{"compound": "amorphous Si3N4 slab terminated by F (4.3 per nm²) and NH (4.3 per nm²)", "system": "reaction RuO4 → RuO4* (in which the surface's N-Si bond parts), at a gas pressure of 10 Pa, in a 1.16 nm² simulation cell", "method": "transition-state theory on optB88-vdW//r2SCAN+rVV10", "remark": "r2SCAN+rVV10 missed its lab check on sticking probabilities; its edge-sharing tetrahedra may be unusually reactive; one patch of a glass that a learned potential made; the slab has a lower form; with estimated vibrations", "log10 k_fwd (k_fwd in s⁻¹, adsorbed reactant) at 250 °C": 0.5}
{"compound": "a-Ta2O5 slab with 4.7 surface OH per nm²", "system": "reaction O-H* + Ru(PhEt)(Et-chd) → O-Ru(Et-chd)(PhEt·H)* (Ru(PhEt)(Et-chd) = (1-ethyl-1,4-cyclohexadiene)(ethylbenzene)ruthenium), A = 1.27 nm² per cell", "method": "ωB97M-V//r2SCAN+rVV10", "remark": "not checked against measurements; one patch of a glass that a learned potential made; the path runs on past a lower product; the slab has a lower form", "reaction energy with the products still adsorbed, referenced to the separated reactants [eV]": -1.12}
{"compound": "Zr at the Σ3 symmetric tilt boundary with (112) boundary plane and [1-10] tilt axis in fcc Cu", "system": "substitutional at the most compressed Cu site, one solute per 0.63 nm²", "method": "r2SCAN", "remark": "this method missed its lab check", "segregation energy relative to a substitutional site in bulk Cu (negative = favorable segregation) [eV]": 0.46}
{"compound": "the reactant complex of the gas-phase reaction CH3CH2OH + Si(OH)(OSiH3)3 → H2O + Si(OSiH3)3(OCH2CH3)", "system": "singlet; second reactant: a molecular model of a lone silanol; surface modeled: silica", "method": "r2SCAN-D4//ωB97X-D3(BJ)", "remark": "not checked against measurements", "298 K enthalpy referenced to the isolated reactants [kJ/mol]": -36.9}
{"compound": "a-InGaZnO4 model prepared by cooling at 3 K/ps", "system": "O atom (bonded to 1 Ga and 2 Zn; 3.83 Å from the defect) at interstitial H (charge -1; as a hydroxyl; nearest metals Zn at 2.5 Å, Ga at 2.7 Å, Ga at 2.8 Å, Zn at 2.8 Å and In at 2.9 Å)", "method": "HSE06 on r2SCAN geometries", "remark": "such values missed their lab check; a learned potential made the glass; metals trap two of the electrons, and in HSE06 such forms are almost never as stable as charge +1", "¹⁷O quadrupole coupling C_Q (eQV_zz/h) [MHz]": 5.21}
{"compound": "β-gallium oxide", "space_group": "C2/m, no. 12", "system": "substitutional Nb on the Ga site (Nb_{Ga}), octahedral Ga site, +2 charge state, free-carrier scattering neglected, defect concentration 1×10²⁰ cm⁻³, directionally averaged", "method": "HSE06 (partly with r2SCAN force constants) + T-matrix and Boltzmann transport", "remark": "the same calculation in r2SCAN missed its lab check on dopants that give free carriers", "lattice thermal conductivity at room temperature with defect scattering from the mass difference only [W/mK]": 16.1}
{"compound": "bare Ru(0001) versus methylated amorphous SiO2 (a model of SiOCH), with 2.8 Si-CH3 and 1.4 OH per nm²", "system": "initial uptake of bis(ethylcyclopentadienyl)ruthenium after the inhibitor benzotriazole (100 Pa; a layer with a one-molecule gap in each cell wherever it stays), precursor at 10 Pa", "method": "transition-state theory on rev-vdW-DF2//r2SCAN+rVV10 (no better than guessing on published processes)", "remark": "this method missed its lab check on sticking probabilities; first steps on ideal surfaces, not a film's selectivity; one patch of a glass that a learned potential made; the slab may have a lower form; this approach missed its lab check on selectivity; uptake on Ru(0001) may be too high; uptake on SiOCH may be too high", "log10 of the uptake rate ratio of Ru(0001) to SiOCH at 250 °C": 17.8, "log10 of the uptake rate ratio of Ru(0001) to SiOCH at 350 °C": 15.0}
{"compound": "cubic boron arsenide", "space_group": "F-43m, no. 216", "system": "interstitial Na (Na_{i})", "method": "r2SCAN with HSE06 band edges + a hydrogenic model with r2SCAN's band mass", "remark": "a lower state may be missing", "(+1/0) thermodynamic transition level above the valence band edge [eV]": 1.78, "(+1/0) thermodynamic transition level below the conduction band edge [eV]": 0.05}
{"compound": "the reaction CH3NC(CH3)NCH* + O* → CH3NC(CH3)NC* + OH* on Ru(10-15)", "method": "harmonic transition-state theory on rev-vdW-DF2", "remark": "this method missed its lab check on barriers", "log10 of the forward reaction rate per site in s⁻¹ at unit coverages and 200 °C": 0.1, "log10 of the forward reaction rate per site in s⁻¹ at unit coverages and 300 °C": 2.5, "log10 of the forward reaction rate per site in s⁻¹ at unit coverages and 400 °C": 4.2, "300 °C reverse rate constant per site at unit coverages, log10(k/s⁻¹)": 1.1}
{"compound": "AlMe3 adsorbed on α-quartz SiO2(0001) with 9.7 F per nm²", "system": "coverage 0.70 per nm², intact", "method": "HSE06-D3//r2SCAN+rVV10", "remark": "not checked against measurements; at best metastable, as a reacted form is lower in r2SCAN+rVV10", "adsorption energy with respect to half a free trimethylaluminium dimer [eV]": 0.06}
{"compound": "the gas-phase dissociative electron attachment e⁻ + RuMeCl2 → RuMeCl⁻ + Cl", "method": "ωB97M-V//ωB97X-D3(BJ)", "remark": "not checked against measurements", "thermodynamic threshold energy at 0 K [eV]": 1.40}
{"compound": "mixed H/F-terminated Si(110), made from the one-H-per-top-Si-atom surface by replacing 2.4 H per nm² with F", "system": "reaction H(surface) + HF(g) → F(surface) + H2(g), surface area of 1.25 nm² per cell", "method": "rev-vdW-DF2//r2SCAN+rVV10", "remark": "r2SCAN+rVV10 missed its lab check on metals", "mean differential reaction energy over the range from zero to this coverage [eV]": -0.99, "mean reaction energy between 0.8 nm⁻² and this coverage [eV]": -0.98}
{"compound": "amorphous oxide of Ga and Zn in the atomic ratio 1:5", "system": "Zn atom (bonded to 4 O; 2.51 Å from the defect) at an O vacancy holding two H (charge +2; as one H on metal and a hydroxyl; the missing O was bonded to 4 Zn; nearest metals Zn at 2.1 Å, Zn at 2.2 Å, Zn at 2.3 Å, Zn at 2.8 Å and Zn at 3.7 Å)", "method": "r2SCAN", "remark": "not checked against measurements; a learned potential made the glass; without the cell's charged background, about 0.2 eV higher per unit of positive charge; with the core hole its sign may differ", "Zn 1s BE shift (initial state only) vs. mean Zn BE of the defect-free film [eV]": 0.17, "initial-state zinc 1s core-electron binding energy minus that of the same atom without the defect [eV]": 0.37}
{"compound": "N on O's site in amorphous In-Ga oxide (In:Ga = 1:1)", "system": "at an O site originally bonded to Ga at 1.98 Å, Ga at 2.04 Å, In at 2.16 Å, In at 2.54 Å", "method": "DD-PBE0", "remark": "a learned potential made the glass; not checked against measurements, and a related check on crystals missed; one site in one model", "(+1/-1) thermodynamic transition level below the conduction band edge [eV]": 1.22, "(+1/-1) thermodynamic transition level above the valence band edge [eV]": 2.27}
{"compound": "CH3O adsorbed on the (010) surface of NiSi with mixed Ni/Si termination (lattice parameters b < a < c)", "method": "optB88-vdW//rev-vdW-DF2", "remark": "the same calculation in rev-vdW-DF2 missed its lab check", "E_f [CH4(g)/H2O(g)/H2(g) reference] [eV]": -0.28}
{"compound": "a Ga dangling bond (backed by three N) near the interface of SiO2 on the polar faces of GaN", "system": "0.7 Å into the GaN from interface 1, the Ga face, (0001), of GaN against SiO2, total charge 0, reaction: Ga• + NH3 → Ga-NH2 + H", "method": "r2SCAN+rVV10 + transition-state theory with a kT/h prefactor", "remark": "one path at one site in one model; the released atom ends up bonded, not free; not checked against measurements", "log10(k_forward [s⁻¹]), ZPE included, at 125 °C": -1.1, "log10(k_forward [s⁻¹]), ZPE included, at 400 °C": 4.9}
{"compound": "gas-phase dissociation Ta(NtBu)H2⁺ → TaH2⁺ + NtBu", "method": "ωB97M-V//ωB97X-D3(BJ)", "remark": "not checked against measurements", "dissociation energy D_0 [eV]": 6.65}
{"compound": "gaseous RhCp(CNMe)", "system": "name: (cyclopentadienyl)(methyl isocyanide)rhodium", "method": "B2GP-PLYP-D3(BJ)//ωB97X-D3(BJ)", "remark": "not checked against measurements; a ground state's spin is unsure", "vertical ionization energy [eV]": 6.03, "adiabatic ionization energy [eV]": 5.73, "electron affinity (vertical) [eV]": 0.85}
{"compound": "amorphous Al2O3 surface with OH at an areal density of 7.2 nm⁻²", "system": "Al atom (bonded to 2 C and Cl, and to O of the surface) of intact adsorbed AlMe2Cl, surface coverage 0.90 nm⁻²", "method": "HSE06 ΔSCF on r2SCAN+rVV10 geometries", "remark": "its lab check passed, but had no case like this; one small patch, and a learned potential made the glass; the surface is metastable, as it has a lower form; its calibration, in a metal, may not carry over; a bond of the surface opens", "aluminum 2p3/2 ionisation energy referred to the adsorbate-free surface's vacuum level after calibration against a single measured line [eV]": 78.41}
{"compound": "Mo(N(CH3)2)2(NH3) adsorbed on Mo/N-terminated β-Mo2N(001)", "method": "rev-vdW-DF2", "shortest Mo(adsorbate)–Mo(surface) bond length [angstrom]": 2.27, "minimum adsorbate–surface N–Mo distance [angstrom]": 2.19, "largest Mo-N bond length inside the adsorbate [angstrom]": 2.28, "largest C-N bond length inside the adsorbate [angstrom]": 1.47}
{"compound": "gaseous difluoromethane (CH2F2)", "system": "C atom (bonded to 2 H and 2 F), isolated molecule", "method": "r2SCAN on r2SCAN+rVV10 geometries", "Bader atomic charge q(C) in the electronic ground state [e]": 1.19, "Bader atomic charge q(C) in the core-hole final state, hole charge counted [e]": 0.23}
{"compound": "gaseous La(SiH3)Cl2", "system": "name: dichloro(silyl)lanthanum", "method": "ωB97M-V//ωB97X-D3(BJ)", "energy of the relaxed cation relative to the cation at the neutral geometry [eV]": -0.81, "negative-ion energy change on relaxing from the neutral's geometry [eV]": -0.15}
{"compound": "YMgAl", "space_group": "P-62m", "system": "r2SCAN structure", "method": "PBEsol", "Sharvin conductance per unit area through the (0001) plane [×10¹⁵ S/m²]": 0.151, "Sharvin conductance per unit area through the (10-10) plane [×10¹⁵ S/m²]": 0.0914, "Sharvin conductance per unit area through the (11-20) plane [×10¹⁵ S/m²]": 0.0890, "Sharvin conductance per unit area through the (10-11) plane [×10¹⁵ S/m²]": 0.136}
{"compound": "cubic tungsten (W)", "space_group": "Im-3m, no. 229", "system": "isolated 3.01 nm thick (100) slab, at 300 K, for charge transport in the [011] direction in a slab of 19 atomic planes", "method": "r2SCAN", "remark": "not checked against measurements", "width-normalized ballistic conductance [G₀/nm]": 25.8, "conductance per unit cross-section in the ballistic limit [×10¹⁵ S/m²]": 0.664, "(G_bal/A)/(G_bal/A)_bulk": 0.839, "σ/σ_bulk (same constant τ)": 0.430}
{"compound": "polar Pca2₁ orthorhombic HfO2", "system": "ε_biax = +3%, (001) film, monodomain, axes: 1 long, 3 along P (P = 0 in fluorite)", "method": "LDA", "remark": "not checked against measurements", "elastic stiffness coefficient c11 (Voigt notation) [GPa]": 255, "elastic stiffness coefficient c22 (Voigt notation) [GPa]": 375, "elastic stiffness coefficient c33 (Voigt notation) [GPa]": 347, "elastic stiffness coefficient c23 (Voigt notation) [GPa]": 109, "elastic stiffness coefficient c13 (Voigt notation) [GPa]": 75, "elastic stiffness coefficient c12 (Voigt notation) [GPa]": 70}
{"compound": "single Sr atom on suspended single-layer 1T-SnS2 with one V_S in the top face", "system": "at its most stable site", "method": "r2SCAN+rVV10", "out-of-plane position relative to the sheet center plane [angstrom]": 0.66, "net atomic charge of Sr from Bader analysis [e]": 1.51, "local magnetic moment on the Sr atom from Hirshfeld partitioning [Bohr magnetons]": 0.00, "net spin moment [Bohr magnetons]": 0, "d_min(Sr–S) [angstrom]": 2.83, "d_min(Sr–Sn) [angstrom]": 3.32}
{"compound": "In/La co-substituted wurtzite AlN with cation-site fractions of 12.5% In and 12.5% La", "system": "0 GPa, Al36In6La6N48 quasirandom supercell, single configuration", "method": "LDA", "static dielectric constant perpendicular to c at fixed strain": 11.41, "static dielectric tensor component ε33 at fixed strain": 13.67}
{"compound": "rhodium (Rh)", "system": "Cr–vacancy pair (V_{Rh}–Cr_{Rh}), at the energy minimum of the migration path", "method": "PBEsol", "local magnetic moment on the solute atom [Bohr magnetons]": 1.0, "defect-induced magnetic moment change ΔM [Bohr magnetons]": 0.5}
{"compound": "aqueous cleavage of the Si-O bond of Si(CH2NH2)(OH)2-OSiH3 (a cluster model of a low-k film or a silane's monolayer) by water (helped by H3PO4)", "system": "3 additional explicit H₂O, etchant at 1 mol L⁻¹, associative reaction path", "method": "ωB97M-V/SMD//B3LYP-D4", "remark": "this method missed its lab check", "G(reactant complex) − G(separated reactants) at 25 °C [kJ/mol]": -50.5, "activation free energy from the separated reactants to the first transition state (Si–O bond formation) at 25 °C [kJ/mol]": -15.2, "Gibbs energy change from the separated reactants to the first intermediate (adduct) at 25 °C [kJ/mol]": -16.1, "free energy of the hydrogen-transfer transition state TS2 with respect to the isolated reactants at 25 °C [kJ/mol]": -0.1, "free energy of intermediate 2 (an adduct) with respect to the isolated reactants at 25 °C [kJ/mol]": -4.2, "Gibbs free energy of TS3 (Si-O bond cleavage and H transfer) relative to the separated reactants at 25 °C [kJ/mol]": -0.7}
{"compound": "V_O near the SiO2/Si(001) interface", "system": "0.0 Å into the Si from interface 1, total charge 0, reaction: Si-Si + HF → Si-F + H-Si", "method": "HISS", "remark": "one path at one site in one model; an end point may not be fully relaxed; more than one step, with one saddle converged; the reactants have a lower arrangement; not checked against measurements", "forward barrier height [eV]": 1.61}
{"compound": "the reaction Ir(CO)4* → Ir(CO)3* + CO* on Ir(111)", "method": "harmonic transition-state theory on r2SCAN+rVV10//rev-vdW-DF2", "remark": "the same calculation in rev-vdW-DF2 missed its lab check on barriers", "300 °C reverse rate constant per site at unit coverages, log10(k/s⁻¹)": 5.3}
{"compound": "outward diffusion of C at the Pd(111) surface", "system": "1.7 C atoms/nm², from its most stable site up to 2.15 Å deep to that on the surface", "method": "r2SCAN+rVV10 on rescaled rev-vdW-DF2 geometries", "overall activation energy (no ZPE) [eV]": 0.94}